Relaxed structures from a DFT study of NH2 adsorbed on α-cristobalite SiO2(101) with 4.9 Si-H per nm²

They can include metastable forms and reference structures, such as a clean host or a free molecule. Learned potentials proposed many of the starting structures, and made any amorphous part.

A slab (H18NO56Si32, net moment 1 μB), relaxed in r2SCAN+rVV10 with the first 40 atoms held:
107
Lattice="12.8567 0 0 -2.0524 12.6918 0 0 0 25" pbc="T T F"
H 7.08 2.814 5
H 3.353 5.987 5
H -0.375 9.16 5
H 8.755 12.333 5
H 1.73 0.184 5.474
H 10.859 3.357 5.474
H 7.132 6.53 5.474
H 3.405 9.703 5.474
O 5.86 1.102 6.332
O 2.133 4.275 6.332
O 11.262 7.448 6.332
O 7.535 10.621 6.332
Si 6.589 2.542 6.355
Si 2.862 5.715 6.355
Si -0.866 8.888 6.355
Si 8.264 12.061 6.355
Si 2.254 0.294 6.843
O 9.267 0.518 6.773
Si 11.383 3.467 6.843
O 5.539 3.691 6.773
Si 7.656 6.64 6.843
O 1.812 6.864 6.773
Si 3.929 9.813 6.843
O 10.941 10.037 6.773
O 0 2.816 6.898
O 9.129 5.989 6.898
O 5.402 9.162 6.898
O 1.675 12.335 6.898
Si 5.232 0.017 7.345
O 2.383 1.84 7.29
Si 1.505 3.19 7.345
O 11.512 5.013 7.29
Si 10.634 6.363 7.345
O 7.785 8.186 7.29
Si 6.907 9.536 7.345
O 4.058 11.358 7.29
O 7.806 2.577 7.414
O 4.078 5.75 7.414
O 0.351 8.923 7.414
O 9.48 12.096 7.414
Si 9.106 1.721 7.841
Si 5.376 4.892 7.846
Si 1.649 8.064 7.846
Si 10.778 11.237 7.845
O 10.409 2.674 7.866
O 6.679 5.847 7.864
O 2.953 9.02 7.864
O -0.774 12.191 7.865
O 5.262 0.64 8.839
O 1.542 3.82 8.832
O 10.672 6.993 8.833
O 6.928 10.162 8.839
O 8.912 1.125 9.329
O 5.178 4.288 9.327
O 1.452 7.465 9.329
O 10.563 10.644 9.328
Si 4.694 0.365 10.322
O 0.269 2.099 10.327
Si 0.995 3.542 10.324
O 9.362 5.285 10.314
Si 10.117 6.714 10.321
O 5.65 8.443 10.345
Si 6.404 9.865 10.334
O 1.918 11.618 10.338
O -0.06 4.689 10.741
O 9.078 7.874 10.74
Si 9.554 1.297 10.802
O 3.663 1.522 10.753
Si 5.797 4.436 10.814
Si 2.065 7.613 10.818
O -0.195 10.109 10.846
Si -1.66 10.784 10.808
O 5.354 11.025 10.78
O 11.01 0.618 10.881
O 7.267 3.768 10.879
O 3.535 6.949 10.887
O 9.687 2.844 11.233
O 5.946 5.988 11.237
O 2.208 9.166 11.244
O -1.5 12.335 11.239
Si 12.521 0.991 11.343
Si 8.768 4.177 11.335
Si 1.298 10.501 11.341
O 5.924 0.405 11.39
O 2.206 3.588 11.393
O 11.323 6.737 11.396
Si 5.04 7.326 11.354
O 7.617 9.922 11.395
O 8.557 0.527 11.826
Si 3.505 2.726 11.838
O 4.818 3.668 11.838
Si -0.224 5.885 11.829
O 1.079 6.843 11.835
Si 8.922 9.062 11.838
O 10.225 10.021 11.842
Si 5.205 12.289 11.756
H 12.551 1.499 12.722
H 8.797 4.688 12.712
H 5.071 7.824 12.736
H 1.29 11.01 12.718
H 3.31 2.194 13.189
H -0.41 5.35 13.18
H 8.733 8.522 13.185
N 5.019 11.731 13.482
H 4.215 11.075 13.62
H 5.873 11.234 13.835
H 4.857 12.544 14.134

A slab (H18NO56Si32, net moment 1 μB), relaxed in r2SCAN+rVV10 with the first 40 atoms held:
107
Lattice="12.8567 0 0 -2.0524 12.6918 0 0 0 25" pbc="T T F"
H 7.08 2.814 5
H 3.353 5.987 5
H -0.375 9.16 5
H 8.755 12.333 5
H 1.73 0.184 5.474
H 10.859 3.357 5.474
H 7.132 6.53 5.474
H 3.405 9.703 5.474
O 5.86 1.102 6.332
O 2.133 4.275 6.332
O 11.262 7.448 6.332
O 7.535 10.621 6.332
Si 6.589 2.542 6.355
Si 2.862 5.715 6.355
Si -0.866 8.888 6.355
Si 8.264 12.061 6.355
Si 2.254 0.294 6.843
O 9.267 0.518 6.773
Si 11.383 3.467 6.843
O 5.539 3.691 6.773
Si 7.656 6.64 6.843
O 1.812 6.864 6.773
Si 3.929 9.813 6.843
O 10.941 10.037 6.773
O 0 2.816 6.898
O 9.129 5.989 6.898
O 5.402 9.162 6.898
O 1.675 12.335 6.898
Si 5.232 0.017 7.345
O 2.383 1.84 7.29
Si 1.505 3.19 7.345
O 11.512 5.013 7.29
Si 10.634 6.363 7.345
O 7.785 8.186 7.29
Si 6.907 9.536 7.345
O 4.058 11.358 7.29
O 7.806 2.577 7.414
O 4.078 5.75 7.414
O 0.351 8.923 7.414
O 9.48 12.096 7.414
Si 9.104 1.719 7.845
Si 5.376 4.893 7.845
Si 1.649 8.065 7.843
Si 10.778 11.237 7.845
O 10.408 2.673 7.866
O 6.681 5.845 7.865
O 2.953 9.019 7.865
O -0.774 12.192 7.865
O 5.267 0.641 8.837
O 1.541 3.814 8.836
O 10.668 6.989 8.835
O 6.937 10.167 8.832
O 8.902 1.124 9.33
O 5.175 4.304 9.333
O 1.435 7.474 9.327
O 10.581 10.64 9.329
Si 4.716 0.35 10.323
O 0.254 2.088 10.323
Si 0.992 3.526 10.324
O 9.398 5.262 10.332
Si 10.129 6.703 10.328
O 5.639 8.438 10.301
Si 6.391 9.866 10.32
O 1.929 11.603 10.32
O -0.056 4.677 10.75
Si 9.52 1.264 10.817
O 3.666 1.498 10.75
Si 5.793 4.444 10.82
O 3.555 6.948 10.821
Si 2.085 7.604 10.801
O 9.075 7.846 10.759
Si -1.661 10.779 10.817
O 5.338 11.014 10.757
O 10.99 0.601 10.882
O 7.266 3.784 10.877
O -0.189 10.115 10.885
Si 12.497 0.984 11.338
O 9.661 2.812 11.261
Si 8.771 4.162 11.342
O 5.93 5.985 11.283
Si 5.048 7.342 11.34
O 2.221 9.154 11.256
Si 1.318 10.497 11.335
O -1.516 12.33 11.254
O 5.925 0.385 11.397
O 2.203 3.56 11.395
O 11.349 6.746 11.39
O 7.611 9.916 11.377
O 8.54 0.486 11.835
Si 3.509 2.703 11.828
O 4.82 3.651 11.835
Si -0.204 5.885 11.824
O 1.113 6.825 11.83
Si 8.905 9.054 11.832
O 10.217 10.005 11.837
Si 5.183 12.224 11.825
H 12.525 1.501 12.715
H 8.792 4.677 12.72
H 1.351 11.014 12.713
N 5.151 7.955 12.914
H 3.322 2.177 13.184
H -0.392 5.363 13.182
H 8.717 8.537 13.19
H 4.679 8.81 13.167
H 4.994 11.698 13.184
H 3.245 5.584 13.443
H 5.209 7.325 13.697

A slab (H18NO56Si32, net moment 1 μB), relaxed in r2SCAN+rVV10 with the first 40 atoms held:
107
Lattice="12.8567 0 0 -2.0524 12.6918 0 0 0 25" pbc="T T F"
H 7.08 2.814 5
H 3.353 5.987 5
H -0.375 9.16 5
H 8.755 12.333 5
H 1.73 0.184 5.474
H 10.859 3.357 5.474
H 7.132 6.53 5.474
H 3.405 9.703 5.474
O 5.86 1.102 6.332
O 2.133 4.275 6.332
O 11.262 7.448 6.332
O 7.535 10.621 6.332
Si 6.589 2.542 6.355
Si 2.862 5.715 6.355
Si -0.866 8.888 6.355
Si 8.264 12.061 6.355
Si 2.254 0.294 6.843
O 9.267 0.518 6.773
Si 11.383 3.467 6.843
O 5.539 3.691 6.773
Si 7.656 6.64 6.843
O 1.812 6.864 6.773
Si 3.929 9.813 6.843
O 10.941 10.037 6.773
O 0 2.816 6.898
O 9.129 5.989 6.898
O 5.402 9.162 6.898
O 1.675 12.335 6.898
Si 5.232 0.017 7.345
O 2.383 1.84 7.29
Si 1.505 3.19 7.345
O 11.512 5.013 7.29
Si 10.634 6.363 7.345
O 7.785 8.186 7.29
Si 6.907 9.536 7.345
O 4.058 11.358 7.29
O 7.806 2.577 7.414
O 4.078 5.75 7.414
O 0.351 8.923 7.414
O 9.48 12.096 7.414
Si 9.104 1.719 7.844
Si 5.376 4.891 7.844
Si 1.65 8.064 7.846
Si 10.778 11.239 7.844
O 10.408 2.673 7.865
O 6.68 5.845 7.864
O 2.953 9.02 7.864
O -0.774 12.192 7.865
O 5.264 0.643 8.836
O 1.535 3.816 8.836
O 10.662 6.988 8.836
O 6.949 10.166 8.834
O 8.897 1.126 9.329
O 5.168 4.287 9.324
O 1.458 7.462 9.33
O 10.571 10.649 9.33
Si 4.682 0.385 10.317
O 0.187 2.139 10.325
Si 0.957 3.56 10.318
O 9.326 5.305 10.332
Si 10.088 6.729 10.32
O 5.614 8.467 10.303
Si 6.357 9.898 10.31
O 1.853 11.66 10.319
O 3.659 1.568 10.716
O -0.071 4.739 10.716
O 9.057 7.907 10.719
O 5.327 11.076 10.703
Si 9.488 1.292 10.823
Si 5.761 4.477 10.816
Si 2.048 7.642 10.825
Si -1.692 10.82 10.822
O 10.954 0.622 10.921
O 7.225 3.8 10.922
O 3.506 6.964 10.95
O -0.232 10.143 10.926
O 9.636 2.848 11.238
O 5.909 6.034 11.202
O 2.183 9.203 11.212
O -1.539 12.377 11.234
Si 12.465 1.023 11.346
Si 8.737 4.19 11.349
Si 1.284 10.539 11.341
O 5.875 0.396 11.409
O 2.15 3.58 11.41
O 11.284 6.759 11.408
Si 5.019 7.385 11.351
O 7.538 9.914 11.422
O 8.489 0.535 11.838
Si 3.479 2.746 11.819
O 4.762 3.731 11.842
Si -0.248 5.918 11.819
O 1.04 6.897 11.844
Si 8.877 9.087 11.818
O 10.157 10.075 11.839
Si 5.148 12.247 11.813
H 12.516 1.532 12.725
H 8.791 4.697 12.73
H 1.344 11.044 12.721
N 5.048 8.068 12.9
H 3.308 2.19 13.165
H -0.423 5.361 13.165
H 8.707 8.536 13.168
H 5.835 8.615 13.212
H 4.982 11.685 13.158
H 7.196 6.439 13.72
H 4.598 7.611 13.677

A slab (H18NO56Si32, net moment 1 μB), relaxed in r2SCAN+rVV10 with the first 40 atoms held:
107
Lattice="12.8567 0 0 -2.0524 12.6918 0 0 0 25" pbc="T T F"
H 7.08 2.814 5
H 3.353 5.987 5
H -0.375 9.16 5
H 8.755 12.333 5
H 1.73 0.184 5.474
H 10.859 3.357 5.474
H 7.132 6.53 5.474
H 3.405 9.703 5.474
O 5.86 1.102 6.332
O 2.133 4.275 6.332
O 11.262 7.448 6.332
O 7.535 10.621 6.332
Si 6.589 2.542 6.355
Si 2.862 5.715 6.355
Si -0.866 8.888 6.355
Si 8.264 12.061 6.355
Si 2.254 0.294 6.843
O 9.267 0.518 6.773
Si 11.383 3.467 6.843
O 5.539 3.691 6.773
Si 7.656 6.64 6.843
O 1.812 6.864 6.773
Si 3.929 9.813 6.843
O 10.941 10.037 6.773
O 0 2.816 6.898
O 9.129 5.989 6.898
O 5.402 9.162 6.898
O 1.675 12.335 6.898
Si 5.232 0.017 7.345
O 2.383 1.84 7.29
Si 1.505 3.19 7.345
O 11.512 5.013 7.29
Si 10.634 6.363 7.345
O 7.785 8.186 7.29
Si 6.907 9.536 7.345
O 4.058 11.358 7.29
O 7.806 2.577 7.414
O 4.078 5.75 7.414
O 0.351 8.923 7.414
O 9.48 12.096 7.414
Si 9.104 1.719 7.845
Si 5.376 4.892 7.844
Si 1.649 8.066 7.843
Si 10.779 11.238 7.846
O 10.408 2.673 7.865
O 6.68 5.846 7.865
O 2.954 9.018 7.865
O -0.775 12.192 7.864
O 5.266 0.644 8.835
O 1.537 3.815 8.836
O 10.665 6.988 8.836
O 6.94 10.161 8.836
O 8.899 1.124 9.329
O 5.171 4.299 9.329
O 1.445 7.474 9.33
O 10.578 10.643 9.33
Si 4.696 0.36 10.317
O 0.217 2.108 10.319
Si 0.971 3.537 10.32
O 9.351 5.281 10.323
Si 10.101 6.713 10.321
O 5.626 8.452 10.318
Si 6.376 9.885 10.32
O 1.897 11.619 10.305
O 3.655 1.524 10.729
O -0.068 4.702 10.731
O 9.06 7.875 10.734
O 5.332 11.044 10.732
Si 9.503 1.277 10.82
Si 5.776 4.448 10.82
Si 2.05 7.631 10.818
Si -1.674 10.797 10.822
O 10.97 0.608 10.903
O 7.244 3.782 10.9
O 3.516 6.96 10.907
O -0.208 10.129 10.906
O 9.651 2.83 11.247
O 5.922 6.001 11.25
O -1.529 12.351 11.244
Si 12.479 1 11.342
Si 8.753 4.173 11.343
Si 5.028 7.347 11.338
O 2.198 9.181 11.254
Si 1.299 10.529 11.349
O 5.896 0.389 11.401
O 2.172 3.563 11.403
O 11.306 6.742 11.399
O 7.574 9.911 11.404
O 8.51 0.513 11.836
Si 3.489 2.713 11.823
O 4.785 3.682 11.835
Si -0.238 5.893 11.821
O 1.065 6.855 11.837
Si 8.893 9.067 11.826
O 10.187 10.035 11.836
Si 5.162 12.237 11.823
H 12.52 1.519 12.717
H 8.791 4.689 12.72
H 5.07 7.866 12.716
H 1.35 11.072 12.711
H 3.311 2.172 13.173
H -0.413 5.355 13.174
H 8.713 8.524 13.176
H 4.983 11.693 13.173
H 1.904 7.694 14.016
H 2.991 8.857 14.241
N 1.984 8.672 14.318

A slab (H18NO56Si32, net moment 1 μB), relaxed in r2SCAN+rVV10 with the first 40 atoms held:
107
Lattice="12.8567 0 0 -2.0524 12.6918 0 0 0 25" pbc="T T F"
H 7.08 2.814 5
H 3.353 5.987 5
H -0.375 9.16 5
H 8.755 12.333 5
H 1.73 0.184 5.474
H 10.859 3.357 5.474
H 7.132 6.53 5.474
H 3.405 9.703 5.474
O 5.86 1.102 6.332
O 2.133 4.275 6.332
O 11.262 7.448 6.332
O 7.535 10.621 6.332
Si 6.589 2.542 6.355
Si 2.862 5.715 6.355
Si -0.866 8.888 6.355
Si 8.264 12.061 6.355
Si 2.254 0.294 6.843
O 9.267 0.518 6.773
Si 11.383 3.467 6.843
O 5.539 3.691 6.773
Si 7.656 6.64 6.843
O 1.812 6.864 6.773
Si 3.929 9.813 6.843
O 10.941 10.037 6.773
O 0 2.816 6.898
O 9.129 5.989 6.898
O 5.402 9.162 6.898
O 1.675 12.335 6.898
Si 5.232 0.017 7.345
O 2.383 1.84 7.29
Si 1.505 3.19 7.345
O 11.512 5.013 7.29
Si 10.634 6.363 7.345
O 7.785 8.186 7.29
Si 6.907 9.536 7.345
O 4.058 11.358 7.29
O 7.806 2.577 7.414
O 4.078 5.75 7.414
O 0.351 8.923 7.414
O 9.48 12.096 7.414
Si 9.104 1.719 7.845
Si 5.376 4.893 7.845
Si 1.648 8.065 7.843
Si 10.778 11.237 7.845
O 10.408 2.673 7.866
O 6.681 5.845 7.865
O 2.953 9.019 7.865
O -0.774 12.192 7.865
O 5.267 0.641 8.837
O 1.54 3.814 8.836
O 10.668 6.989 8.836
O 6.937 10.166 8.833
O 8.902 1.123 9.33
O 5.175 4.305 9.333
O 1.433 7.474 9.327
O 10.581 10.639 9.329
Si 4.715 0.347 10.323
O 0.252 2.086 10.321
Si 0.99 3.523 10.323
O 9.399 5.26 10.332
Si 10.129 6.702 10.328
O 5.64 8.435 10.301
Si 6.39 9.864 10.32
O 1.928 11.6 10.317
Si 9.519 1.263 10.817
O 3.663 1.494 10.751
Si 5.791 4.442 10.821
O -0.057 4.674 10.751
O 3.553 6.947 10.818
Si 2.083 7.603 10.8
O 9.074 7.844 10.759
Si -1.661 10.778 10.817
O 5.336 11.01 10.757
O 10.989 0.6 10.883
O 7.265 3.785 10.878
O -0.19 10.114 10.885
Si 12.496 0.983 11.338
O 9.66 2.811 11.262
Si 8.77 4.162 11.342
O 5.926 5.983 11.288
Si 5.045 7.34 11.339
O 2.22 9.152 11.256
Si 1.318 10.496 11.334
O -1.516 12.329 11.254
O 5.923 0.381 11.397
O 2.201 3.556 11.395
O 11.348 6.744 11.39
O 7.61 9.915 11.377
O 8.538 0.483 11.834
Si 3.508 2.7 11.828
O 4.819 3.646 11.834
Si -0.205 5.883 11.825
O 1.112 6.823 11.829
Si 8.905 9.053 11.832
O 10.216 10.004 11.837
Si 5.182 12.221 11.825
H 12.525 1.502 12.714
H 8.792 4.677 12.72
H 1.353 11.015 12.711
N 5.142 7.957 12.913
H 3.32 2.174 13.184
H -0.393 5.362 13.183
H 8.716 8.537 13.19
H 4.661 8.806 13.163
H 4.994 11.695 13.183
H 3.244 5.58 13.445
H 5.195 7.326 13.697

A slab (H18NO56Si32, net moment 1 μB), relaxed in r2SCAN+rVV10 with the first 40 atoms held:
107
Lattice="12.8567 0 0 -2.0524 12.6918 0 0 0 25" pbc="T T F"
H 7.08 2.814 5
H 3.353 5.987 5
H -0.375 9.16 5
H 8.755 12.333 5
H 1.73 0.184 5.474
H 10.859 3.357 5.474
H 7.132 6.53 5.474
H 3.405 9.703 5.474
O 5.86 1.102 6.332
O 2.133 4.275 6.332
O 11.262 7.448 6.332
O 7.535 10.621 6.332
Si 6.589 2.542 6.355
Si 2.862 5.715 6.355
Si -0.866 8.888 6.355
Si 8.264 12.061 6.355
Si 2.254 0.294 6.843
O 9.267 0.518 6.773
Si 11.383 3.467 6.843
O 5.539 3.691 6.773
Si 7.656 6.64 6.843
O 1.812 6.864 6.773
Si 3.929 9.813 6.843
O 10.941 10.037 6.773
O 0 2.816 6.898
O 9.129 5.989 6.898
O 5.402 9.162 6.898
O 1.675 12.335 6.898
Si 5.232 0.017 7.345
O 2.383 1.84 7.29
Si 1.505 3.19 7.345
O 11.512 5.013 7.29
Si 10.634 6.363 7.345
O 7.785 8.186 7.29
Si 6.907 9.536 7.345
O 4.058 11.358 7.29
O 7.806 2.577 7.414
O 4.078 5.75 7.414
O 0.351 8.923 7.414
O 9.48 12.096 7.414
Si 9.104 1.718 7.844
Si 5.376 4.893 7.846
Si 1.649 8.065 7.844
Si 10.779 11.238 7.845
O 10.408 2.673 7.866
O 6.681 5.846 7.865
O 2.952 9.02 7.865
O -0.774 12.192 7.865
O 5.267 0.641 8.837
O 1.54 3.814 8.836
O 10.664 6.989 8.836
O 6.938 10.169 8.831
O 8.901 1.121 9.329
O 5.178 4.303 9.334
O 1.436 7.474 9.328
O 10.58 10.641 9.329
Si 4.711 0.356 10.322
O 0.24 2.096 10.32
Si 0.984 3.531 10.323
O 9.384 5.271 10.338
Si 10.122 6.71 10.329
O 5.631 8.449 10.301
Si 6.387 9.874 10.318
O 1.921 11.61 10.322
O 3.664 1.509 10.743
O -0.06 4.686 10.744
Si 9.517 1.266 10.815
Si 5.787 4.449 10.824
O 3.549 6.95 10.833
Si 2.08 7.608 10.804
O 9.072 7.858 10.758
Si -1.663 10.786 10.817
O 5.335 11.024 10.751
O 10.985 0.6 10.888
O 7.258 3.787 10.894
O -0.194 10.119 10.89
O 9.661 2.817 11.25
O -1.516 12.339 11.248
Si 12.493 0.989 11.337
Si 8.768 4.164 11.345
O 5.924 5.992 11.279
Si 5.044 7.35 11.339
O 2.218 9.16 11.252
Si 1.315 10.502 11.337
O 5.918 0.39 11.399
O 2.191 3.56 11.399
O 11.341 6.75 11.391
O 7.604 9.924 11.379
O 8.533 0.495 11.836
Si 3.502 2.708 11.826
O 4.806 3.665 11.838
Si -0.21 5.891 11.823
O 1.105 6.832 11.832
Si 8.901 9.065 11.831
O 10.211 10.019 11.838
Si 5.178 12.231 11.823
H 12.524 1.506 12.714
H 8.803 4.669 12.728
H 1.352 11.017 12.715
N 5.154 7.968 12.912
H 4.728 8.852 13.146
H 3.318 2.174 13.179
H -0.399 5.363 13.178
H 8.714 8.548 13.19
H 4.991 11.699 13.18
H 7.558 6.449 13.699
H 5.154 7.344 13.703
